First-principles data

With r2SCAN+rVV10, we obtain for the reaction O-AlMeCl* + H2O + H2O → O-AlCl(OH)* + CH4 + H2O (co-reactant's ligand exchange; following O-H* + AlMe2Cl → O-AlMeCl* + CH4; the grafted Al is bonded to one O and one OH of the surface) on α-cristobalite SiO$_{2}$(101) with 4.9 single Si-OH groups per nm² (slab model with a 1.63 nm² lateral cell) (remark: not checked against measurements) a coadsorption energy E$_{co}$-ads of both molecules before they react, negative if bound of -1.76 eV, an energy change on going from the separated reactants to the separated products of -0.76 eV, a reaction energy ΔE, separated reactants → separated products, at the most favorable site found of -1.62 eV, an E(adsorbed products) − E(separated reactants), before desorption of -2.51 eV and an E$_{des}$ (both gaseous products together) of 1.75 eV. Calculations on the etch step (*Si)(*SiH)2SiF + HF(g) + NH3(g) → (*Si)(*SiH)SiF2 + *SiH2 + NH3(g) (HF breaking the Si-Si chain bond, with NH3 as the proton's relay) on H/Si(110) at a coverage of one H on every top-layer Si atom (simulation box with 1.25 nm² in-plane area) with HSE06-D3(BJ)//r2SCAN+rVV10 with a CCSD(T) cluster correction (remark: not checked against measurements) yield an E(slab with both reactants co-adsorbed) − E(slab) − ΣE(isolated molecules) of -0.82 eV, a ΣE(isolated products) − ΣE(isolated reactants) of -0.33 eV, a reaction energy ΔE$_{r}$ (free reactants to adsorbed products, desorption excluded) of -0.52 eV and an energy required to desorb the volatile reaction product of 0.18 eV.